Task: estimate the DFT-PBE result for the (110) surface of CN4Ta2V3 in I4/mmm, tetragonal (6.3 Å slab).
Answer: vacuum work function 3.07 eV

Task: estimate the DFT (LDA) result for a sheet of MoSe4Ta in Cm, monoclinic (2L).
Answer: vacuum work function 5.74 eV

Q: What does DFT-PBEsol give for the (110) surface of Ta2RuCo in P4/mmm (4.3 Å film)?
A: The vacuum work function is 4.38 eV.

Task: estimate the PW91 result for the (100) surface of GePb2 in I-4m2 (4.7 Å film).
Answer: vacuum work function 3.75 eV

Task: estimate the r²SCAN+D3(BJ) result for the (0001) surface of 4H hexagonal silver (16.3 Å slab).
Answer: vacuum work function 4.45 eV
Experiment gives Ag (fcc, Fm-3m) a work function of 4.26 eV.

Q: What does DFT (r2SCAN) give for a (11-20) film of Ga2Y (t ≈ 13 Å, outermost Ga atoms replaced with Pb)?
A: The vacuum work function is 4.00 eV.

Q: What does DFT (LDA) give for the (100) surface of CGeSi4 in Imm2, orthorhombic (7.2 Å slab)?
A: The vacuum work function is 4.99 eV.

Task: estimate the DFT (LDA) result for the (100) surface of GeSi3Zr2 in C2, monoclinic (9.0 Å slab).
Answer: vacuum work function 4.28 eV

Q: What does PW91 give for a (110) film of AgLi (around 11 Å in thickness)?
A: The vacuum work function is 3.51 eV.

Task: estimate the DFT-PBE result for the (110) surface of FeNi2Pt in Pmmm, orthorhombic (4.2 Å slab).
Answer: vacuum work function 5.10 eV

Q: What does DFT-PBEsol give for the (110) surface of HgY in Pm-3m, cubic (15.6 Å slab)?
A: The vacuum work function is 3.62 eV.

Q: What does DFT-PBEsol give for a (001) film of NiSi (about 8 Å thick, with Pt for the outermost Ni)?
A: The vacuum work function is 4.75 eV.

Q: What does DFT-PBE give for the (110) surface of MoNiSi in F-43m, cubic (5.9 Å slab)?
A: The vacuum work function is 4.74 eV.

Task: estimate the rVV10 result for a sheet of Pb2S3Se3Sn2 in C2/m, monoclinic (2L).
Answer: vacuum work function 5.70 eV

Q: What does optB86b-vdW give for a sheet of HfSe4Sn in C2/m, monoclinic (1L)?
A: The vacuum work function is 5.97 eV.

Task: estimate the DFT-PBEsol result for the (110) surface of CN2Ti2Zr in I4mm, tetragonal (8.7 Å slab).
Answer: vacuum work function 2.94 eV